DFT results

formula; space group; theory; remark; E_f [eV/atom]; observed
YCu2; #74; revPBE+D3; -; -0.17; -
AlB2-type MgB2; P6/mmm; rev-vdW-DF2; -; -0.15; formation enthalpy -13.3 kcal/mol, or -0.192 eV/atom (298 K)
wulfenite (lead(II) molybdate); -; vdW-DF2; -; -2.18; formation enthalpy -1051.9 kJ/mol (wulfenite, 298.15 K)
inverse spinel ferrous orthotitanate; #74; PBE; -; -1.82; Fe2TiO4 (ulvospinel, Fd-3m): formation enthalpy -1488.5 kJ/mol (298 K)
Na6Si3OS8; #14; rev-vdW-DF2; -; -1.25; -
MoSi2-type Hf2Cu; #139; PET-OMat (a learned potential that was trained on PBE), at its own relaxed structure and not DFT's; -; -0.16; -
DyCuGe; #186; RPBE; -; -0.67; -
stannite-type CCoTS; -; r2SCAN+D3; -; -0.46; -
tarapacaite (potassium chromate(VI)); -; vdW-DF2; -; -2.35; formation enthalpy -1403.7 kJ/mol (298 K)
RbPSe6; Pca21; r²SCAN; -; -0.42; -
cesium tin triiodide (CsSnI3); #62; revPBE+D3; it relaxed far from the starting structure; -0.94; -
niobium tin carbide MAX phase; #194; HSE06+D3; -; -0.60; -